r²SCAN molecular dynamics gives the recoil ejection of HfF from the surface of amorphous HfO2 initially with 6.7 OH per nm², after 0.8 per nm² of the OH were replaced with F (outward normal recoil of the entire HfF group, E = 15.4 eV (6 Hf-O bonds to the substrate, Hf depth 1.67 Å from the topmost atom), 1.19 nm² lateral cell, 0 K, 1 trajectory, ejected fragment = kicked atoms + ligands carried along − any that split off) (remark: may be off, as the trajectory didn't conserve energy well; a learned potential made the glass) a total on-site magnetic moment of the departing fragment's atoms at 137.63 fs of 0.00 μ_B, a total on-site magnetic moment of the departing fragment's atoms at 170.62 fs of 0.00 μ_B, a total on-site magnetic moment of the departing fragment's atoms at 200.13 fs of 0.00 μ_B, a total on-site magnetic moment of the departing fragment's atoms at 228.26 fs of 0.00 μ_B and a total on-site magnetic moment of the departing fragment's atoms at 258.12 fs of 0.00 μ_B.